First-principles data

[DLPNO-CCSD(T)/CBS//B3LYP-D4 plus ωB97M-V/SMD solvation] aqueous Si–Si bond cleavage in SiHF2-SiH3 (a cluster model of silicon) by H2O with the assistance of NH3, 3 further explicit waters, etchant at 1 mol/L, associative path (remark: this method missed its lab check): ΔG of the reactant complex vs. separated reactants (25 °C) = 31.7 kJ mol⁻¹, Gibbs free energy of the first transition state (Si-O bond formation and 2 H transfers) relative to the separated reactants at 25 °C = 40.0 kJ mol⁻¹, free energy of intermediate 1 (adduct) at 25 °C with respect to the separated reactants = -11.5 kJ mol⁻¹, free energy of the Si–Si cleavage transition state TS2 at 25 °C relative to the reactants at infinite separation = 43.5 kJ mol⁻¹, free energy of intermediate 2, with the bond cleaved and a new group on the centre, relative to the isolated reactants at 25 °C = 26.5 kJ mol⁻¹, free energy of the third transition state (2 hydrogen transfers) relative to the isolated reactants at 25 °C = 37.6 kJ mol⁻¹
[r2SCAN-D4/SMD//B3LYP-D4] HF-mediated oxidation of the Si-Si linkage of cluster SiH2F-SiH3 (silicon model) by peracetic acid in H2O, 3 further explicit waters, etchant at 1 mol/L, its parts already together, multistep oxidation (remark: this method missed its lab check): ΔG of the reactant complex vs. separated reactants (25 °C) = 17.0 kJ mol⁻¹, ΔG of the adduct intermediate with respect to the separate reactants at 25 °C = 28.9 kJ mol⁻¹, free energy of the second transition state (formation of the Si-O bond, cleavage of the Si-Si and O-O bonds and 3 hydrogen transfers) with respect to the isolated reactants at 25 °C = 32.4 kJ mol⁻¹, ΔGPC relative to isolated reactants (T = 25 °C) = -504.9 kJ mol⁻¹